Q: What does GGA-PBEsol give for normal spinel Ga2MgO4 (under 1.5 GPa)?
A: The static dielectric constant is 9.9.
When Ga2MgO4 (spinel, Fd-3m) at ambient pressure is measured, the static permittivity is 11.7.

Q: What does GGA-PBEsol give for ordered ZnS0.5Se0.5 [P-4m2, #115]?
A: The static dielectric constant is 9.7.

Task: estimate the GGA-PBEsol result for rock-salt AgCl.
Answer: static dielectric constant 12.2
Measurements on AgCl (Fm-3m) find a static permittivity of 12.3 (at 2 MHz).

Task: estimate the GGA-PBE result for cubic CdRbF3.
Answer: static dielectric constant 16.1

Q: What does GGA-PBEsol give for cubic HfO2 [Fm-3m] (at 4 GPa)?
A: The static dielectric constant is 33.0.
As measured, HfO2 (Fm-3m) at ambient pressure has a static permittivity of 22 (single crystal, 298 K, stabilized with 15% yttria).

Q: What does GGA-PBE give for α-LiAlO2 [R-3m] (at 12 GPa)?
A: The static dielectric constant is 9.8.

Task: estimate the r²SCAN result for stishovite (SiO2) (+2.4% axial strain along [110] at fixed cross-section).
Answer: static dielectric constant 12.1
In experiments on unstrained SiO2 (amorphous), the static permittivity is 3.78 (298 K).

Task: estimate the GGA-PBEsol result for Na2HCl [R-3m, #166] (under biaxial strain of +3% in the (0001) plane).
Answer: static dielectric constant 10.4

Task: estimate the r²SCAN result for CdY2S4 thiospinel (under 0.5 GPa).
Answer: static dielectric constant 12.9

Q: What does GGA-PBEsol give for ordered Sn0.5Ge0.5O2 [P2/c, #13]?
A: The static dielectric constant is 14.1.

Q: What does GGA-PBE give for ZnTe [F-43m, #216] (remark: doubtful)?
A: The static dielectric constant is 11.9.
When it is measured, the static permittivity is 10.4 (cubic, 300 K).

Task: estimate the GGA-PBEsol result for ordered Sc0.5Ga0.5N [R-3m, #166].
Answer: static dielectric constant 45.4